## Pb$_{2}$InTlI$_{6}$ (space group #38)
AM05 results
energy of mixing from TlPbI3 and InPbI3 in the Cmcm structure: 0.010 meV/atom